Calculated properties

HfRh₂Au (Fm3̄m) was studied in r²SCAN, where its atomic volume equals 16.1 Å³/atom. Within r2SCAN+rVV10, Zr₂TiN₃ (Immm) is found to have an atomic volume of 11.2 Å³/atom. Within r²SCAN, TaGe (Immm) is found to have an atomic volume of 17.4 Å³/atom. Within r²SCAN, MgHg₃S₄ (P4̄3m) is found to have an atomic volume of 25.1 Å³/atom. CeSbS (P4/nmm) was studied in r2SCAN+rVV10, where its atomic volume equals 25.5 Å³/atom. K₇Ca₈Bi₈ZnCl₄₈ (P1) was studied in HSEsol, where its atomic volume equals 31.6 Å³/atom. TaNbO4 (Cmmm) was studied in r²SCAN, where its atomic volume equals 11.8 Å³/atom. Within r2SCAN+rVV10, hafnium monochloride (R3̄m) is found to have an atomic volume of 21.7 Å³/atom. Mn₂FeB₂ (P4/mbm) was studied in r²SCAN, where its atomic volume equals 8.9 Å³/atom. Within r²SCAN, Ni2TiO4 (Cmmm) is found to have an atomic volume of 10.3 Å³/atom. Cs₈Sm₈TiGe₇Se₃₂ (P1) was studied in HSEsol, where its atomic volume equals 31.0 Å³/atom. MnFe₄ (Fmmm) was studied in r²SCAN, where its atomic volume equals 12.1 Å³/atom.